With PBEsol on HSE06 geometries, we obtain for the Mg–Mg complex (Mg(In)–Mg(In)) in bixbyite indium sesquioxide (space group Ia-3) (charge -1, spin 1/2, on the In site with 6 O at a mean 2.18 Å and the In site with 6 O at a mean 2.19 Å, about C1 symmetry, nucleus: In with 5 O at 2.11 to 2.20 Å, 2.56 Å from the atom with the most spin) (remark: this charge is never the stable one) a NQCC of ¹¹⁵In of 111 MHz and a site spin magnetisation (Voronoi-cell integration) of 0.000 electrons.
With r²SCAN+rVV10 on r²SCAN geometries, we obtain for an extra Ni atom in amorphous GeS2 (charge 0, mean over cells' lowest sites) (remark: not checked against measurements; a learned potential made the glass; the guest binds to a flaw of the glass in some cells; the glass settled further in some cells) a solution energy relative to bulk Ni of -0.28 eV and a solution energy (atomic Ni reference) of -5.13 eV.
With HISS, we obtain for interstitial-type C defect near the boundary of non-crystalline Al2O3 on non-crystalline InGaZn4O7 (1.3 Å into the amorphous Al2O3 from interface 2, bonded to 2 O + 1 Zn at charge +2, bonded to 1 Al + 1 In + 2 O at charge 0) (remark: one site in one model; includes a wider rearrangement of the stack; not converged with the cell's size; its depth differs with its charge; the same calculation in HSE06 missed its lab check) an effective correlation energy U (negative for negative-U behavior), charge state +1 of -0.53 eV.
With HSE, we obtain for Lu on Hf's site next to W on Hf's site in monoclinic HfO2 (space group P21/c) (charge 0, spin 1/2, about C1 symmetry, nucleus: Hf with 7 O at 2.04 to 2.23 Å, 3.41 Å from the atom with the most spin) a site spin magnetisation (Voronoi-cell integration) of 0.006 electrons, a Ns↑ − Ns↓ in the atom's PAW sphere of 0.001 electrons, an integrated p spin density inside the atomic PAW sphere of 0.001 electrons and an integrated d spin density inside the atomic PAW sphere of 0.004 electrons.
Calculations on an In atom (with a share of the trapped electrons; neighbours O at 2.10, 2.24, 2.25 and 2.33 Å; nearest metal Zn at 2.58 Å; 2.61 Å from the defect) at interstitial H (charge -1; as a hydroxyl; nearest metals In at 2.5 Å, In at 2.6 Å, In at 2.6 Å, Ga at 2.7 Å and Zn at 3.0 Å) in amorphous multicomponent oxide with In, Ga and Zn cations in a mole ratio of 5:1:3 with HSE06 ΔSCF on r²SCAN geometries (remark: not checked against measurements; a learned potential made the glass; it may ionize in a larger cell; metals trap two of the electrons, and in HSE06 such forms are almost never as stable as charge +1; without the cell's charged background, about 0.2 eV higher per unit of positive charge) yield a ΔBE(In 3d) relative to the In mean in the defect-free film of -0.41 eV.
Calculations on the reaction Mo((CH3)3CN)2(N(CH3)2)2* → Mo((CH3)3CN)(N(CH3)2)2* + (CH3)3CN* on Si-terminated tetragonal MoSi2(112) precovered with 4.8 Cl per nm² (slab area 1.65 × 10⁻¹⁴ cm² per cell) with harmonic transition-state theory on RPBE//rev-vdW-DF2 (remark: the surface itself rearranges; the layer rearranges into a higher form than its reference, and a lower one may exist; only an estimate, as no saddle converged; may be too fast, as any rise to the separated fragments isn't counted) yield a log10 γ (reaction probability per gas-phase collision with the surface, no blocking by the layer, 300 °C) of -67.0.
With HSE06 on r²SCAN geometries, we obtain for a Zn atom (bonded to 4 O; 2.39 Å from the defect) at interstitial H (charge -1; as a hydroxyl; nearest metals Zn at 2.4 Å, Zn at 2.4 Å, Zn at 2.5 Å, Zn at 2.8 Å and In at 2.9 Å) in amorphous multicomponent oxide with In, Ga and Zn cations in a mole ratio of 1:1:2 (remark: such values missed their lab check; a learned potential made the glass; it may ionize in a larger cell; metals trap two of the electrons, and in HSE06 such forms are almost never as stable as charge +1; includes a lasting rearrangement of the glass) an electric quadrupole interaction constant C_Q(⁶⁷Zn) of -21.5 MHz.
Calculations on the conversion of surface-bound CH3CH2OH to surface-bound CH2CH2OH and one H adatom on Ru(0001) with acac preadsorbed at an areal density of 2.5 nm⁻² (1.59 nm² cell, acac: acetylacetonate) with RPBE//rev-vdW-DF2 (remark: any barrier to entering the layer is left out) yield an apparent activation energy relative to the gas-phase reactant of 1.27 eV.
With HSE06 ΔSCF on r²SCAN+rVV10 geometries, we obtain for a C atom (bonded to 3 F and C; C-F 1.33 to 1.35 Å, C-C 1.55 Å) of intact adsorbed hexafluoroacetylacetone (enol) on bare β-Ga2O3 (010) surface (adsorption density 0.73 nm⁻²) (remark: not checked against measurements; the surface is metastable, as it has a lower form; at best metastable, as a reacted form is lower; a bond of the surface opens) a ΔBE(C 1s) vs. Hhfac(g) (C bonded to 3 F and C, heavy neighbors at 1.32, 1.34, 1.35, 1.54 Å) of -1.01 eV.
With HSE, we obtain for Tc on Ga's site in zinc-blende GaAs (space group F-43m) (net spin 1 μB at charge +1 and 0 μB at charge 0) a ΔQ (+1/0) of 1.05 amu^½ Å and a peak atomic displacement for the +1/0 charge-state pair of 0.04 angstrom.
Calculations on a rock-salt CaO supercell with 1 of its 16 Ca atoms replaced by Be (unstressed R3m cell, pseudocubic setting a ≤ b ≤ c, monodomain, constant strain, 0 K) with GGA-PBEsol (remark: not checked against measurements) yield an εr along c between E = −1 and +1 MV/cm of 14.6, a Pc(Ec = 1 MV/cm) − Pc(0) for a field along c of 1.20 μC/cm² and a c-axis energy storage density (ESD) at 1 MV/cm of 0.60 J/cm³.
Calculations on interstitial O (charge +1; spin moment 1 μB; 0.6 Å into the amorphous HfO2 from the interface; nearest its centre are O at 0.0 Å, O at 1.3 Å and Hf at 2.4 Å) in a stack of amorphous HfO2 on amorphous SiO2 with PBEsol on HSE06 geometries (remark: atoms' shifts narrowly missed their lab check; one small model of the interface; a lower structure may be missing) yield a defect-induced O 1s BE shift in the initial-state approximation (one atom, 3.5 Å from the defect center) of 1.01 eV, a defect-induced O 1s BE shift in the initial-state approximation (one atom, 3.6 Å from the defect center) of 1.16 eV, a defect-induced O 1s BE shift in the initial-state approximation (one atom, 3.7 Å from the defect center) of 0.23 eV and a defect-induced Hf 4f BE shift in the initial-state approximation (one atom, 3.8 Å from the defect center) of 0.31 eV.
Calculations on P on the N site (P(N)) in β-silicon nitride (6h N site, q = -2, P off-site, no free-carrier scattering, 1×10²⁰ cm⁻³) with HSE06 (partly with r²SCAN force constants) + T-matrix and Boltzmann transport (remark: the same calculation in r2SCAN missed its lab check on dopants that give free carriers; the defect's scattering is probably a little low; this method makes the pure crystal's conductivity far too high) yield a 300 K lattice thermal conductivity k⊥c of 67.4 W/mK and a lattice thermal conductivity along the c axis at room temperature of 107 W/mK.
With GGA-PBEsol, we obtain for the solute In on the (111) surface of Rh (space group Fm-3m) (unreconstructed, with the B step (close-packed, with a triangular microfacet), on the vicinal (332) surface with terraces 12.3 Å wide, one In per 8.0 Å of step, with In in place of a step-edge Rh atom) a Δz above the unrelaxed step-edge atoms of 0.19 angstrom, an in-plane offset Δx from the unrelaxed step edge in the step-down direction of 0.08 angstrom and a minimum In-Rh distance of 2.73 angstrom.
With r²SCAN, we obtain for an O atom (bonded to 1 In and 2 Ga; 2.82 Å from the defect) at interstitial H (charge +1; as a hydroxyl; nearest metals Ga at 2.5 Å, Ga at 2.6 Å, Ga at 2.6 Å, Zn at 2.7 Å and In at 2.8 Å) in amorphous multicomponent oxide with In, Ga and Zn cations in a mole ratio of 2:3:1 (remark: not checked against measurements; a learned potential made the glass; without the cell's charged background, about 0.2 eV higher per unit of positive charge; with the core hole its sign may differ) an O 1s BE shift (initial state only) vs. mean O BE of the defect-free film of 0.41 eV and an initial-state oxygen 1s core-electron binding energy minus that of the same atom without the defect of 0.10 eV.
Calculations on Ni on the Zr site (Ni(Zr)) in monoclinic zirconium oxide (space group P21/c) (spin state with total moment 1 μB for defect charge -1 and 2 μB for defect charge -2) with DD-r²SCAN yield a charge-state transition level (-1/-2) referenced to the VBM of 1.57 eV and a charge-state transition level (-1/-2) under the CBM of 4.44 eV.
Calculations on layered hexagonal (held flat) GaN with Mg on 8.33% of the cation sites and Ti on 8.33% of the cation sites (clamped to the wurtzite phase's (0001) plane at 0% biaxial strain, one quasi-random Ga40Mg4Ti4N48 cell) with r²SCAN+rVV10 (remark: not checked against measurements) yield a ΔE relative to the wurtzite film of 455.9 meV per formula unit.
Calculations on the aqueous reaction of H3PO4 plus H3O⁺ with B(OH)F-OSi(OH)3 (a cluster representing borosilicate glass) that breaks the B-O bond (associative mechanism, not the lowest pathway located, 3 additional explicit waters, preformed etchant complex at 1 mol/L) with r²SCAN-D4/SMD//B3LYP-D4 (remark: this method missed its lab check) yield a ΔG‡ at 25 °C (maximum rise in G from the reactants or any prior minimum) of 52.8 kJ mol⁻¹.
Calculations on S(i) diffusion in tantalum mononitride (space group P-62m) (in its equilibrium configuration S kicks out a host N atom and occupies its site) with r²SCAN+rVV10 on rescaled r²SCAN geometries (remark: not checked against measurements; the small cell strains the interstitial, raising its energy; the small cell strains the saddle, raising its energy; a lower path may have been missed) yield a [001] migration barrier ΔE_mig without zero-point vibrational energy (ZPVE) of 4.70 eV and an energy barrier for [001] diffusion with zero-point vibrational energy from r2SCAN of 4.68 eV.
With ωB97M-V/SMD//B3LYP-D4, we obtain for the breaking of the Si-O bond in a cluster model of SiO2, Si(OSiH3)2(OCH3)-OSiH3, on reaction with H3PO4 in the aqueous phase (3 added explicit waters, c(etchant) = 1 mol/L, along the associative path) (remark: this method missed its lab check) a ΔE(TS3, Si–O cleavage) relative to isolated reactants of -7.1 kJ mol⁻¹ and a relative electronic energy of the product complex (separated reactants set to zero) of -42.1 kJ mol⁻¹.
With r²SCAN+rVV10, we obtain for the band of the torsion of CH3 bonded to N (one mode per cell) at the reacting site after the step SiMe3(NMe2) → SiMe3* + NMe2* on pristine Al(111) slab (computational cell 1.1 nm² in area) (remark: the product may have lower forms) an assigned motion's contribution to the vibrational band of 70 %.
With r²SCAN+rVV10, we obtain for a loss peak (mostly the scissor of NH2 bonded to Hf) in the infrared difference spectrum (after less before, reacting groups only, field normal to the surface, 20 cm-1 line width) of the step N-H* + N-Hf(NH2)3* → (N)2Hf(NH2)2* + NH3 (earlier: HfCl4 binds at N-H and loses Cl as HCl, then NH3 replaces the grafted group's Cl with NH2, releasing HCl (three times)) on AlN(10-10) with NH2 and H coadsorbed one per site on all first-layer Al and N atoms respectively (computational cell 0.9 nm² in area) (remark: the product may have lower forms) a harmonic wavenumber of 1545 cm⁻¹.
Calculations on the reaction MoCp2Cl2* → Mo(cyclo[CCHCHCHCH])CpCl2* + H* on Mo(110) precovered with 3.4 C2H5 per nm² (slab area 1.75 × 10⁻¹⁴ cm² per cell) with rev-vdW-DF2 (remark: further bonds break past the saddle) yield a C-H separation at the saddle point for the dissociating bond of 1.36 angstrom, a magnitude of the TS imaginary frequency with the slab atoms held fixed of 634 cm⁻¹, a net Bader charge of the adsorbate at the transition state of -1.80 e and a ΔE_ZPE‡ for the forward reaction of -0.13 eV.
Calculations on a surface Al atom (bonded to 4 O, and to Cl of the adsorbate; 0.8 Å above the adsorbate-free surface's top heavy atom) beside reacted WOCl4 (split into Cl2OW (on Al and O) and 2 × Cl (on Al)) on bare α-Al2O3 (0001) substrate (adsorption density 0.73 nm⁻²) with PBEsol ΔSCF on r²SCAN+rVV10 geometries (remark: its lab check passed, but had no case like this; other products may be lower) yield an aluminum 2p3/2 core-electron binding energy shift (ΔCEBE) from the same level in the substrate of 0.12 eV.
With r²SCAN ΔSCF on r²SCAN+rVV10 geometries, we obtain for a surface Ni atom (bonded to 9 Ni, and to 2 C and Mo of the adsorbate; 0.1 Å above the adsorbate-free surface's top heavy atom) beside reacted Mo(CO)6 (split into C5MoO5 (on Ni) and CO (on Ni)) on pristine nickel (111) substrate (adsorption density 1.20 nm⁻²) (remark: its lab check passed, but had no case like this; its calibration, in a metal, may not carry over; other products may be lower; about the mean of a spin-split line) a BE(Ni 2p3/2) relative to the Fermi edge with single-line experimental calibration of 852.21 eV.
Calculations on an O atom (of a hydroxyl; neighbours Ga at 1.89 Å (which has 4 O), Zn at 2.14 Å (5 O), In at 2.27 Å (5 O); H at 1.005 and 2.28 Å; 1.0 Å from the defect) at two interstitial H from a split H2 (charge 0; as one H on metal and a hydroxyl; the metals nearest to either H are Zn at 1.7 Å, Zn at 1.8 Å, Ga at 2.3 Å, Zn at 2.5 Å and In at 2.7 Å) in amorphous multicomponent oxide with In, Ga and Zn cations in a mole ratio of 1:3:6 with HSE06 on r²SCAN geometries (remark: such values missed their lab check; a learned potential made the glass; the sign means little, as η is near 1) yield a C_Q (e²qQ/h) of ¹⁷O of 3.97 MHz and an EFG asymmetry parameter η of 0.88.
With DD-PBE0 on HSE06 geometries, we obtain for Sr on Hf's site in HfZrO4 (space group Pc) (polar orthorhombic phase, Hf and Zr in alternate (001) planes, charge -1, spin 1/2, about C1 symmetry, nucleus: Zr with 7 O at 2.01 to 2.35 Å, 2.1 Å from the atom with the most spin) (remark: this charge is never the stable one) a CQ(⁹¹Zr) of -13.6 MHz and a site spin magnetisation (Voronoi-cell integration) of -0.012 electrons.
Calculations on an ordered monolayer of the alcohol C18H38O (R-OH → RO* + H*, R = octadecyl, H* on a surface anion) on clean rutile GeO2 (110) surface (coverage 4.2 molecules nm⁻², 3 per surface cell) with rev-vdW-DF2 (remark: this kind of calculation missed its lab check; sensitive to the slab's thickness; such tilts were far too large; protons moved, so the layer isn't quite the equation's product) yield an average chain tilt angle with respect to the surface normal of 43.7 °.
Calculations on N_O with added H near the a-HfO2/a-In2O3 interface (a-In2O3 side of interface 1, d = 2.3 Å) with HSE (remark: one site in one model; includes a wider rearrangement of the stack; the passivant doesn't stay bonded at the defect; not checked against measurements) yield a dissociation energy for release of a free H atom, defect charge q = +4 in both initial and final states of 2.70 eV and a dissociation energy for release of a free H atom, defect charge q = +3 in both initial and final states of 3.74 eV.
Calculations on a GaS multilayer of 4 layers with stacking sequence AbbA, BccB, CbbC, BccB (atomic planes listed from the bottom, A/B/C for anions and a/b/c for cations) with rev-vdW-DF2 with spin-orbit coupling (remark: not checked against measurements) yield a projected weight of the lowest-energy conduction band state on layer 1 from the bottom of 21 %, a projected weight of the lowest-energy conduction band state on layer 2 from the bottom of 31 %, a projected weight of the lowest-energy conduction band state on layer 3 from the bottom of 29 % and a projected weight of the lowest-energy conduction band state on layer 4 from the bottom of 18 %.
Calculations on a hydroxyl's O at interstitial H (charge -1; with two electrons trapped on metals) in amorphous In-Ga-O with In:Ga = 1:1 with HSE06 on r²SCAN geometries (remark: such values missed their lab check; a learned potential made the glass; some sites may ionize in a larger cell; some sites aren't minima in HSE06; most sites include a lasting rearrangement of the glass; most sites are probably less stable than at charge +1) yield a mean ¹⁷O abs(C_Q), 7 sites bonded to 3 In of 4.92 MHz and a mean absolute ¹⁷O NQCC (C_Q) for the 7 sites with a first coordination shell of 1 In and 1 Ga of 6.29 MHz.
Calculations on a Si vacancy near the interface of pseudomorphic Si0.5Ge0.5 on Si(001) (2.1 angstroms inside the Si0.5Ge0.5 from interface 1, at a site with 1 Ge and 3 Si bonds) with HSE (remark: one site in one model) yield a total spin magnetisation in charge state 0 of 0.00 μB and a shortest Si-Si distance across the vacancy in charge state 0 of 2.78 angstrom.